Computed values

rhombohedral ordered K0.5Li0.5TaO3 (space group R3), Ba dopant on a K site, 1 in every 4 substituted
functional: PBE
remark: doubtful: it includes the strain energy of another functional's geometry
ΔE_sub: -1.54 eV

rhombohedral Al2InBSb4 (space group R3m), Si dopant on a B site, 1 in every 4 substituted
functional: PET-MAD-S 1.6 (machine-learned potential)
ΔE_sub: -1.42 eV

rock-salt zirconium(III) nitride (space group Fm-3m), Ti dopant on a Zr site, 1 in every 16 substituted
functional: PBE
ΔE_sub: 0.38 eV

vacancy-ordered double perovskite rubidium hexachlorotitanate(IV), W dopant on a Ti site, 1 in every 4 substituted
functional: PET-OMat-S (machine-learned potential)
ΔE_sub: 3.82 eV

CoNiSi (space group F-43m), Bi substituting for Si, 1 in 8
functional: MACE-MPA-0 (machine-learned potential)
ΔE_sub: 1.58 eV

trigonal InScYN3 (space group P3m1), Sn dopant on a Sc site, 1 in every 4 substituted
functional: PBEsol
ΔE_sub: 5.05 eV

tetragonal Al6TaTi (space group P4/mmm), Pb dopant on an Al site (next to 8 Al and 4 Ta), 1 in every 24 substituted
functional: r²SCAN
remark: doubtful: it includes the strain energy of another functional's geometry
ΔE_sub: 2.57 eV

tetragonal Cu2SrAs2 (space group I4/mmm), Zn dopant on a Cu site, 1 in every 10 substituted
functional: PBEsol
ΔE_sub: 0.06 eV

low-temperature lithium orthoarsenate, N dopant on an O site (site 3 of 3), 1 in every 16 substituted
functional: PBEsol
ΔE_sub: 5.30 eV

tetragonal CoFeLi2P2 (space group P-4m2), Cu dopant on a Li site, 1 in every 8 substituted
functional: PBE
ΔE_sub: 1.09 eV

tetragonal Si3CGe2 (space group I-4m2), B dopant on a C site, 1 in every 5 substituted
functional: PBEsol
ΔE_sub: -0.96 eV

hexagonal InCdSc6 (space group P-6m2), W dopant on a Sc site (site 2 of 2), 1 in every 18 substituted
functional: PET-OMAD-S (machine-learned potential)
ΔE_sub: 1.19 eV